Simulation summary

CsRbGeSe3 in C2/m, #12 | HSE06 | calculated band gap 2.53 eV
Sr2CoGaO5 in Cmc2_1, #36 | HSE06 | calculated band gap 3.22 eV
NaLi2NpI6 in R3 | HSE06 | calculated band gap 3.49 eV
RbNdSi(CN2)4 in I-4, #82 | HSE06 (remark: 4f levels left out) | calculated band gap 5.46 eV
FrTaN2 in Fd-3m, #227 | HSE06 | calculated band gap 3.10 eV
AgPd4O8 in C2/m | HSE06 | calculated band gap 0.14 eV
La2GeTe in Pmmn, #59 | HSE06 | calculated band gap 0.00 eV
C4H8CuN2O4 in P2_1/c, #14 | HSE06 | calculated band gap 4.04 eV